{"formula": "La2ZnCu3", "sg": "Pmm2", "xc": "r2SCAN", "calculated density [g/cm³]": 6.970, "mean nearest-neighbor separation [angstrom]": 2.712, "lattice constant a [angstrom]": 3.862, "lattice constant b [angstrom]": 4.374, "c [angstrom]": 7.529, "mean distance d_avg of the 3 nearest atoms from the Zn site [angstrom]": 2.520}
{"formula": "Cd3PbSeTe3", "sg": "R3m", "xc": "r2SCAN", "calculated density [g/cm³]": 5.785, "mean nearest-neighbor separation [angstrom]": 2.831, "lattice constant a [angstrom]": 4.565, "c [angstrom]": 48.02, "mean distance d_avg of the 4 nearest atoms from the Pb site [angstrom]": 3.095}
{"formula": "Cu2CaGeS2Te2", "sg": "Fmm2", "xc": "r2SCAN", "calculated density [g/cm³]": 4.788, "mean nearest-neighbor separation [angstrom]": 2.409, "lattice constant a [angstrom]": 8.254, "lattice constant b [angstrom]": 8.946, "c [angstrom]": 10.51, "mean distance d_avg of the 4 nearest atoms from the Ca site [angstrom]": 2.945}
{"formula": "Ca2CuNi2", "sg": "Immm", "xc": "r2SCAN", "calculated density [g/cm³]": 4.759, "mean nearest-neighbor separation [angstrom]": 2.639, "lattice constant a [angstrom]": 4.189, "lattice constant b [angstrom]": 5.017, "c [angstrom]": 8.670, "mean distance d_avg of the 4 nearest atoms from the Cu site [angstrom]": 2.443}
{"formula": "BSiSbN4", "sg": "R3", "xc": "HSE06", "calculated density [g/cm³]": 3.546, "mean nearest-neighbor separation [angstrom]": 1.552, "lattice constant a [angstrom]": 4.839, "c [angstrom]": 15.01, "mean distance d_avg of the 4 nearest atoms from the Sb site [angstrom]": 1.955}
{"formula": "Mg4InGaAs2N8", "sg": "Pm", "xc": "r2SCAN", "calculated density [g/cm³]": 4.597, "mean nearest-neighbor separation [angstrom]": 1.892, "lattice constant a [angstrom]": 5.261, "lattice constant b [angstrom]": 6.467, "c [angstrom]": 5.772, "lattice angle β of the conventional cell [degrees]": 90.02}
{"formula": "TiSnS2Te2", "sg": "C2", "xc": "HSE06", "calculated density [g/cm³]": 3.361, "mean nearest-neighbor separation [angstrom]": 2.415, "lattice constant a [angstrom]": 9.107, "lattice constant b [angstrom]": 11.70, "c [angstrom]": 6.578, "lattice angle β of the conventional cell [degrees]": 136.7}
{"formula": "Zn2CuAl", "sg": "Cmmm", "xc": "r2SCAN", "calculated density [g/cm³]": 6.665, "mean nearest-neighbor separation [angstrom]": 2.574, "lattice constant a [angstrom]": 5.147, "lattice constant b [angstrom]": 7.555, "c [angstrom]": 2.836, "mean distance d_avg of the 12 nearest atoms from the Zn site [angstrom]": 2.695}